Calculated properties

diniobium pentoxide (Nb2O5) in P2/m, monoclinic was studied in r2SCAN+rVV10, where its E_form equals -2.9 eV atom⁻¹. Measurements on Nb2O5 (P2/m) find a formation enthalpy of -454 kcal/mol, or -2.812 eV/atom (high-temperature form, 298 K).